DFT results

* am-InGaZnO4, O atom (bonded to 3 In and 1 Zn at 2.08 to 2.33 Å), defect-free, melt-quenched sample 3: HSE06 on r²SCAN geometries (remark: such values missed their lab check; a learned potential made the glass) C_Q(¹⁷O) 3.64 MHz